Calculated properties

Compound  Symmetry  System  experimental value  Functional  Result
ZrFe4As2  P42/mnm  double counting: fixed, kelvin: 600  -  PBEsol+DMFT at 600 K with a fixed double counting  minimum of the magnetic-ion character at the VBM and at the CBM (DMFT, 0 if gapless or if the gap is set by a wide band) 0.0 %
Ni<sub>11</sub>Be<sub>9</sub>  C2/m  -  -  DFT (r2SCAN)  ρ<sub>calc</sub> 6.78 g/cm^3; E<sub>coh</sub> per atom 4.66 eV per atom; total density of states (TDOS) at E<sub>F</sub> 0.373 per eV per atom
Ba<sub>2</sub>InO<sub>2</sub>N  Cmc2<sub>1</sub>  compare: mixture  -  PBE against the same mixture  energy above the competing phase assemblage with the Perdew-Burke-Ernzerhof functional 97 meV/atom
Rb<sub>3</sub>HgF<sub>5</sub>  C2/c  -  -  r²SCAN with spin-orbit coupling  r2SCAN spin splitting at the valence band maximum 0.000 meV; Rashba spin-orbit coupling strength at the top of the valence band in r2SCAN 0.00 eV Å; spin splitting at the bottom of the conduction band with the r2SCAN meta-GGA 0.000 meV; Rashba coupling strength α<sub>R</sub> at the bottom of the conduction band in r2SCAN 0.00 eV Å; valley splitting at the valence band maximum (r2SCAN) 0.000 meV
Mo<sub>3</sub>S<sub>4</sub>  R-3  -  density = 5.2 g/cm³ (X-ray density from lattice parameters)  DFT (r2SCAN)  ρ<sub>calc</sub> 5.11 g/cm^3; formation energy with respect to competing phases 51 meV/atom; E<sub>coh</sub> per atom 4.89 eV per atom; total density of states (TDOS) at E<sub>F</sub> 0.58 per eV per atom
Th<sub>4</sub>Pa<sub>3</sub>Ru<sub>3</sub>  P6<sub>3</sub>mc  -  -  DFT (r2SCAN)  net magnetic moment μ 0.00 μ_B/atom
LiBaSF  Cmcm  -  -  hybrid DFT (HSE06)  computed minimum direct band gap 3.53 eV; ρ<sub>calc</sub> 4.17 g/cm^3; formation energy with respect to competing phases 77 meV/atom
NaTl<sub>2</sub>InF<sub>6</sub>  Fm-3m  -  -  PBE0  computed E<sub>g</sub> 6.30 eV